TASK predicts that In on Hf's site near the interface of amorphous HfO2 on amorphous In2O3 (0.4 Å into the amorphous HfO2 from interface 1, at a site bonded to 6 O) (remark: one site in one model; shallow levels aren't counted) has an equilibrium trap charge state with E_F at E_v of a-In2O3 of 1 e and a q at E_F = E_CBM of amorphous In2O3 of -1 e.